crystal, symmetry, functional, stiffness matrix element C44 [GPa], Hill-averaged Poisson ratio, v_L (polycrystal) [km s⁻¹], S-wave velocity of the polycrystalline material [km s⁻¹], θ_D from elastic constants [K]
Zn5S3Te2, "I-4m2, #119", PET-MAD-S 1.6 (machine-learned potential), 39.80, 0.291, 4.561, 2.475, 289.5
SnGeTe4, "P-42c, #112", PET-OMat-S (machine-learned potential), 13.73, 0.217, 2.368, 1.424, 140.0